Simulation summary

Q: What does r2SCAN give for NbWB (space group P21/m)?
A: The calculated band gap is 0.00 eV.

Q: What does HSE06+D3 give for alpha-ZrNI (space group Pmmn)?
A: The calculated band gap is 2.21 eV.